HSE06 gives Ge at the La position in hexagonal La2O3 [P-3m1, No. 164] (charge -2, spin 1/2, about C1 symmetry, nucleus: La with 7 O at 2.34 to 2.88 Å and 1 Ge at 3.25 Å, 3.25 Å from the atom with the most spin) (remark: this charge is never the stable one; the isotropic part lacks core polarization) an isotropic hyperfine constant a_iso of ¹³⁹La of -9.04 MHz and an anisotropic ¹³⁹La hyperfine coupling constant b (A∥ = a + 2b) of 0.81 MHz.
r²SCAN on HSE06 geometries predicts that the La–W complex (La_Hf–W_Hf) in monoclinic HfO2 (charge +2, spin 1/2, about C1 symmetry, nucleus: La with 7 O at 2.30 to 2.42 Å, part of the defect, 4.38 Å from the atom with the most spin) (remark: the isotropic part lacks core polarization) has an isotropic hyperfine constant a_iso of ¹³⁹La of 127 MHz and an anisotropic ¹³⁹La hyperfine coupling constant b (A∥ = a + 2b) of 39.6 MHz.